r2SCAN predicts that dhcp La [P63/mmc] (no spin) has an enthalpy of formation of 0.00 eV atom⁻¹.
HSE06 predicts that Cu2ZnSnTe2Se2 [C2, no. 5] has an enthalpy of formation of -0.43 eV atom⁻¹.
r2SCAN gives NaIn7Nb8F48 [R-3] an enthalpy of formation of -3.06 eV atom⁻¹.
r2SCAN+U+rVV10 predicts that Cs4Mn3Cl10 [I4/mmm, no. 139] has an enthalpy of formation of -2.02 eV atom⁻¹.
r2SCAN predicts that pyrope (Mg3Al2Si3O12) has an enthalpy of formation of -3.11 eV atom⁻¹. In experiments on Mg3Al2Si3O12 (Ia-3d), the formation enthalpy is -6286.5 kJ/mol (pyrope, 298 K).
r2SCAN+rVV10 gives HgCdSbBr [Pmma, no. 51] an enthalpy of formation of -0.36 eV atom⁻¹.
r2SCAN gives ScAgGe [P63/mmc, no. 194] (spin-paired calculation) an enthalpy of formation of -0.46 eV atom⁻¹.
r2SCAN predicts that Ti8N [P-3m1] has an enthalpy of formation of -0.47 eV atom⁻¹.
r2SCAN+U gives Y2V2O7 [Fd-3m, no. 227] an enthalpy of formation of -3.21 eV atom⁻¹.
r2SCAN gives Sc2Ni6Si [C2/m, no. 12] an enthalpy of formation of -0.52 eV atom⁻¹.
r2SCAN gives MnPd3Cu4 [Pmm2] an enthalpy of formation of -0.20 eV atom⁻¹.
r2SCAN predicts that TaS5 [P21/m, no. 11] has an enthalpy of formation of -0.53 eV atom⁻¹.
r2SCAN gives La2SnO [P4/nmm, no. 129] an enthalpy of formation of -2.08 eV atom⁻¹.
r2SCAN predicts that Y6FeBi2 [P-62m, no. 189] has an enthalpy of formation of -0.51 eV atom⁻¹.
r2SCAN gives Li2Pd5Si [Pbam, no. 55] an enthalpy of formation of -0.58 eV atom⁻¹.
r2SCANh gives ScGa17O18(AsO4)6 [P1, no. 1] an enthalpy of formation of -1.92 eV atom⁻¹.
HSE06 gives BaAu2SnSe4 [I222, no. 23] an enthalpy of formation of -0.82 eV atom⁻¹.
r2SCAN gives Y4UPd15 [P4/mmm, no. 123] an enthalpy of formation of -0.85 eV atom⁻¹.
r2SCAN gives KBa3Pt8 [R3m, no. 160] an enthalpy of formation of -0.76 eV atom⁻¹.
r2SCAN predicts that GdCuGa2 [Cmcm, no. 63] has an enthalpy of formation of -0.53 eV atom⁻¹.
r2SCAN predicts that Zr35Ga [P-6m2, no. 187] (spin-paired calculation) has an enthalpy of formation of -0.01 eV atom⁻¹.
r2SCAN predicts that pyrochlore Sm2Zr2O7 has an enthalpy of formation of -3.77 eV atom⁻¹. Experimentally, Sm2Zr2O7 (Fd-3m) has a formation enthalpy of -4130 kJ/mol (298 K).
r2SCAN+rVV10 predicts that Sc2NiGe [P21/m, no. 11] has an enthalpy of formation of -0.75 eV atom⁻¹.
HSE06 gives olivine Cd2GeO4 an enthalpy of formation of -1.42 eV atom⁻¹.